Calculated properties

Task: estimate the DFT (PBEsol) result for ordered Ga₀.₆Al₀.₄P₀.₆As₀.₄ (R3m) ([0001]–[11̄00] shear strain: +4.5%).
Answer: hole mass (harmonic mean over directions) 0.225 m_e, energy relative to the unstrained cell 5.287 meV/atom and shear stress 1.750 GPa

Task: estimate the DFT (PBEsol) result for O₃PbZr (Pm3̄m) (lattice fixed to that of PbTiO₃).
Answer: hole mass (harmonic mean over directions) 0.371 m_e

Q: What does PBEsol+D3 give for Ag₂KPS₄ (I4̄2m) (under an applied pressure of 6 GPa)?
A: The hole mass (harmonic mean over directions) is 0.349 m_e.

Task: estimate the mBJ result for InAl2F9 (P4/mmm).
Answer: hole mass (harmonic mean over directions) 3.810 m_e

Q: What does DFT (PBEsol) give for Cl₄CsIn (P4₂/nmc) (under an applied pressure of 8 GPa) (remark: doubtful)?
A: The hole mass (harmonic mean over directions) is 1.032 m_e.

Task: estimate the DFT (PBEsol) result for Cu2GaAlSe4 (I-4) (+3% uniaxial strain along [100]).
Answer: hole mass (harmonic mean over directions) 0.189 m_e, energy relative to the unstrained cell 3.170 meV/atom and uniaxial stress, positive in tension 1.643 GPa

Task: estimate the GLLB-SC result for C₂Cs₂Pt (P3̄m1) (remark: doubtful).
Answer: hole mass (harmonic mean over directions) 0.529 m_e

Task: estimate the PBE+D3 result for ordered LiGa₀.₅Al₀.₅O₂ (C2/m) (under biaxial strain of -1% in the (001) plane).
Answer: hole mass (harmonic mean over directions) 1.117 m_e, energy relative to the unstrained cell 1.562 meV/atom and mean in-plane stress, positive in tension -2.910 GPa

Q: What does DFT (r2SCAN) give for tetragonal O₃PbTi (under an applied pressure of 8 GPa)?
A: The hole mass (harmonic mean over directions) is 0.459 m_e.

Task: estimate the DFT (LDA) result for HfZrSi2O8 (Amm2).
Answer: hole mass (harmonic mean over directions) 1.448 m_e

Q: What does PBE+D3(BJ) give for orthorhombic SiSe2 (Ibam)?
A: The hole mass (harmonic mean over directions) is 1.193 m_e.

Task: estimate the DFT (PBEsol) result for BiBr₉Cs₃Sb (P3m1) ([112̄0]–[11̄00] shear strain: +1.12%).
Answer: hole mass (harmonic mean over directions) 1.037 m_e, energy relative to the unstrained cell 0.078 meV/atom and shear stress 0.064 GPa

Task: estimate the DFT (PBE) result for ordered PbHf₀.₅Ti₀.₅O₃ (P2₁/c).
Answer: hole mass (harmonic mean over directions) 0.612 m_e

Task: estimate the r2SCAN+D3(BJ)-ATM result for SrHgPCl (Pmm2) (remark: doubtful).
Answer: hole mass (harmonic mean over directions) 0.963 m_e

Q: What does DFT (r2SCAN) give for Cu₂InO₄Sc (C2/m) (uniaxial strain ∥ [001]: +1.5%, transverse dimensions constant) (remark: doubtful)?
A: The hole mass (harmonic mean over directions) is 3.679 m_e.

Task: estimate the DFT (PBE) result for Pb₅S₄Se₂Zn (C2/m).
Answer: hole mass (harmonic mean over directions) 0.291 m_e